Calculated properties

EtOH adsorbed on θ-TaN(0001), with a full layer of NH in the places of the next N (coverage 1.12 per nm², intact) was studied in r2SCAN+rVV10 (remark: an idealized termination), where its q_ads (Bader, net) equals -0.03 e and its adsorption-induced work function change equals 0.37 eV. Within r2SCAN+rVV10, the reaction O-H* + O-Si(SiCl3)Cl2* → (O)2Si(SiCl3)Cl* + HCl (later ligand exchange; following O-H* + Si2Cl6 → O-Si(SiCl3)Cl2* + HCl; the grafted Si is bonded to one O and two OH of the surface; SiCl3 = trichlorosilyl) on hydroxylated α-Al2O3(0001), with 15.3 bridging OH per nm² (1.37 nm² cell) (remark: not checked against measurements; other bonds change too) is found to have a reaction energy with products at infinite separation of 0.95 eV. gaseous GeMe2(iPr) (name: isopropyldimethylgermanium) was studied in B2GP-PLYP-D3(BJ)//ωB97X-D3(BJ) (remark: not checked against measurements), where its vertical ionization potential equals 7.06 eV, its adiabatic ionization energy equals 6.14 eV, its vertical EA equals 0.52 eV, its adiabatic electron affinity EA_ad equals 1.26 eV and its anion VDE equals 1.76 eV. Within optB88-vdW//rev-vdW-DF2, the reaction Mo(NH3)(CO)4* → Mo(NH3)(CO)3* + CO* on Mo/N-terminated β-Mo2N(001) (remark: the same calculation in rev-vdW-DF2 missed its lab check; only an estimate, as no saddle converged) is found to have a transition-state energy relative to the adsorbed reactant of 0.32 eV. the exchange equilibrium [WO2F2(OH)2]^2- + HF <=> [WO2F3(OH)]^2- + H2O in aqueous medium was studied in PBE0-D3(BJ)/SMD//B3LYP-D4 with 12 explicit outer waters (remark: not checked against measurements, and ωB97M-V/SMD's mean absolute error on binding constants is 1.8 log units; a structure keeps a stray imaginary mode), where its log K_eq at 25 °C equals 3.3. The band of the symmetric C-H stretch of CH3 bonded to Si (one mode per cell) at the reacting site after the step SiH3CH3(g) → SiH2CH3* + H* (at neighbouring atoms of two dimers in one row (bare Ge and bare Ge)) on clean Si(001)-(2×1) surface (cell area 2.4 nm²) was studied in DFT (PBEsol) (remark: the product may have lower forms), where its mean length of the bonds involved in the stretch equals 1.104 Å. Al5W in P6322, No. 182 (0.2 at.% W-rich) was studied in RPBE + dilute-defect thermodynamics (remark: the same calculation in r2SCAN missed its lab check on diffusion in compounds; a lower path may exist; may depend on the cell's size), where its effective activation energy for W interstitial-mediated diffusion in the basal plane at 300 °C (formation + migration) equals 5.41 eV. Within transition-state theory on r2SCAN+rVV10, the reaction O-TiCl3* + H2O → O-TiCl2(OH)* + HCl (co-reactant's ligand exchange; following O-H* + TiCl4 → O-TiCl3* + HCl; the grafted Ti is bonded to one O and one OH of the surface) on amorphous InGaZnO4 with a surface OH concentration of 6.9 per nm² (1.16 nm² surface cell) (remark: this method missed its lab check on barriers; one patch of a glass that a learned potential made; the products lie above the transition state) is found to have a log10 k (s⁻¹) for barrier crossing from the adsorbed state, 400 °C of 7.9. Within transition-state theory on rev-vdW-DF2//r2SCAN+rVV10, the reaction O-[C4H12NSi]* + MoO2Cl2 → O-MoOCl2(O[C4H12NSi])* at a full inhibitor layer of bis(dimethylamino)dimethylsilane (bound by SiMe2(NMe2)2 + H* → SiC4H12N* + C2H7N; 2.3 per nm²), less one molecule per cell, on hydroxylated m-ZrO2(-111) slab carrying 4.5 bridging OH per nm² (1.33 nm² periodic slab, gas held at 10 Pa) (remark: not checked against measurements; with estimated vibrations) is found to have a base-10 logarithm of the unimolecular rate constant from the adsorbed state in s⁻¹ at 400 °C of -9.9. The reaction Ru(tmm)(CO)3 → Ru(tmm)(CO)2* + CO* (Ru(tmm)(CO)3 = tricarbonyl(trimethylenemethane)ruthenium) at a full inhibitor layer of trimethoxy(propyl)silane (bound by Si(nPr)(OMe)3 → SiC6H15O3* + ½ H2; 1.9 per nm²), less one molecule per cell, on pristine Ru(0001) (1.57 nm² supercell) was studied in r2SCAN+rVV10 (remark: other bonds change too), where its TS Ru···C distance, shorter reacting contact equals 1.95 Å, its larger reactive Ru-C separation at the transition state equals 2.12 Å and its d(Ru–Ru) of the reacting atoms at the TS equals 2.69 Å. Within RPBE on r2SCAN geometries, Al substituting for Ta in amorphous Ta50N32O18 (mean across local environments, one per site) (remark: not checked against measurements; a learned potential made the glass; other atoms move most in some hops; some hops don't start from their lowest state; sites were chosen for an easy hop of the host's atom) is found to have a migration barrier into a neighboring Ta vacancy of 0.68 eV and a ΔQ relative to Ta self-diffusion (ΔE_m − E_b, vacancy mechanism, E_b > 0 for attraction) of -1.11 eV. The reaction HF(g) → HF(surface, split or whole) on rearranged F-containing amorphous HfO2 after adsorption of 3.3 HF/nm² (1.20 nm² surface cell) was studied in r2SCAN+rVV10 (remark: not checked against measurements; a rebuilt layer, which a real surface needn't reach; one patch of a glass that a learned potential made), where its cumulative average reaction energy up to this coverage, starting from zero equals -1.42 eV and its interval-averaged reaction energy (coverage from 1.7/nm² to the current coverage) equals -1.43 eV. An O atom (bonded to 2 In and 1 Ga; to 2 In and 2 Ga without the defect; 2.60 Å from the defect) at an O vacancy holding two H (charge 0; as two H on metals; the missing O was bonded to 1 In, 1 Ga and 1 Zn; nearest metals Zn at 1.5 Å, Ga at 2.0 Å, In at 2.2 Å, Ga at 2.8 Å and Zn at 3.7 Å) in amorphous indium gallium zinc oxide with an atomic ratio of In:Ga:Zn = 2:1:1 was studied in HSE06 on r2SCAN geometries (remark: such values missed their lab check; a learned potential made the glass; the sign means little, as η is near 1), where its ¹⁷O C_Q equals -4.21 MHz. Within HSE06 (relaxed in HSE06), substitutional Cl at the O site in a-InGaZnO with In:Ga:Zn = 1:4:1 (O site originally coordinated by two Zn (1.96, 1.98 Å), Ga (2.02 Å) and In (2.17 Å), E_F at the CBM, referenced to ½Cl2 and ½O2) (remark: a learned potential made the glass; not checked against measurements; one site in one model) is found to have a defect formation energy, q = +1 of 2.49 eV and a defect formation energy, q = -1 of 3.55 eV. the isolated neutral He–N diatomic system (lowest-lying state found, central collision (b = 0), energy in the centre-of-mass frame) was studied in scalar-relativistic CCSD(T) (remark: not checked against measurements), where its distance of closest approach at 1 eV equals 1.652 Å, its distance of closest approach at 3 eV equals 1.347 Å, its distance of closest approach at 10 eV equals 0.747 Å, its distance of closest approach at 30 eV equals 0.549 Å, its distance of closest approach at 100 eV equals 0.3753 Å and its distance of closest approach at 300 eV equals 0.2351 Å. Within RPBE//rev-vdW-DF2, splitting of SiH3OC(CH3)(CHC(CH3)(O))* on Mo(110) into co-product adsorbates acetylacetonate (acac*) and SiH3* (acac: acetylacetonate) (remark: a lower, chelated state may have been missed; it probably has a faster way to split) is found to have a transition-state energy relative to the adsorbed reactant of 0.30 eV.